formula  symmetry  theory  result
Zr6PtO  P-1  r2SCAN meta-GGA  worst-axis resistivity scaling figure of merit ρ0 × λ 24.2 ×10⁻¹⁶ Ω m²
Mn4SbSe8  R-3m  r2SCAN meta-GGA  worst-axis resistivity scaling figure of merit ρ0 × λ 72.1 ×10⁻¹⁶ Ω m²; transport spin polarisation 100 %
intermetallic BaPt2In5  Immm  r2SCAN meta-GGA  worst-axis resistivity scaling figure of merit ρ0 × λ 29.6 ×10⁻¹⁶ Ω m²
intermetallic La3Ni2  R-3c  r2SCAN meta-GGA  worst-axis resistivity scaling figure of merit ρ0 × λ 36.9 ×10⁻¹⁶ Ω m²
NiAgIn4  P4/mmm  r2SCAN meta-GGA  worst-axis resistivity scaling figure of merit ρ0 × λ 13.4 ×10⁻¹⁶ Ω m²
copper gold silicide (Cu5Au2Si)  I4/mmm  r2SCAN meta-GGA  worst-axis resistivity scaling figure of merit ρ0 × λ 10.9 ×10⁻¹⁶ Ω m²
tantalum indium tin carbide (Ta4InSnC2)  P-6m2  r2SCAN meta-GGA  worst-axis resistivity scaling figure of merit ρ0 × λ 59.5 ×10⁻¹⁶ Ω m²
Ca3Al4Si2  P-62m  r2SCAN meta-GGA  worst-axis resistivity scaling figure of merit ρ0 × λ 24.4 ×10⁻¹⁶ Ω m²
intermetallic MgCu5Zn2  P4/mmm  r2SCAN meta-GGA  worst-axis resistivity scaling figure of merit ρ0 × λ 8.11 ×10⁻¹⁶ Ω m²
LaRhIn  P-62m  r2SCAN meta-GGA  worst-axis resistivity scaling figure of merit ρ0 × λ 23.2 ×10⁻¹⁶ Ω m²
intermetallic LaYIr  C2/m  r2SCAN meta-GGA  worst-axis resistivity scaling figure of merit ρ0 × λ 18.0 ×10⁻¹⁶ Ω m²
V2Cr3Ge  P63/mmc  r2SCAN meta-GGA  worst-axis resistivity scaling figure of merit ρ0 × λ 24.7 ×10⁻¹⁶ Ω m²